First-principles data

Mo2GaC MAX phase, +2% biaxial strain in the (0001) plane, other dimensions held / GGA-PBEsol / lowest optical phonon at the zone centre (negative if imaginary) 75.86 cm⁻¹
ZrTiPd in No. 129, -1.6% biaxial strain in the (001) plane / optPBE-vdW / density of states within about 0.2 eV of the Fermi level 0.979 states/eV per atom / energy relative to the unstrained cell 2.277 meV/atom / mean in-plane stress, positive in tension -0.538 GPa
Ge4SSeTe2 in No. 160 / GGA-PBEsol (remark: without LO-TO splitting) / highest zone-center phonon frequency 224 cm⁻¹
HfSnS3Te in No. 156 / rVV10 / bulk modulus 33 GPa
MgNiCuZn in F-43m, at 10 GPa / HSE06 / lowest optical phonon at the zone centre (negative if imaginary) 159.7 cm⁻¹
YScAs in No. 129 / optB88-vdW / density of states within about 0.2 eV of the Fermi level 0.786 states/eV per atom
CaMgHfZrN4 in No. 10 / MS-PBEl / formation energy -1.4 eV per atom
Ca2Zn4S2TeSe3 in No. 5 / GLLB-SC / hole mass (harmonic mean over directions) 1.083 m_e